Computed values

compound & system & method & remark & coating-induced work function change [eV] \\
\hline
bare RuO2(110) surface & ordered monolayer of the amine C6H7N (R-NH2 → RNH2*, R = phenyl), packing density 2.55 molecules/nm², 1 per supercell & r2SCAN+rVV10 on rev-vdW-DF2 geometries & this kind of calculation missed its lab check; r2SCAN+rVV10's magnetism here may be an artefact; such changes were mostly too negative; without spin, though the layer may be magnetic & -1.39 \\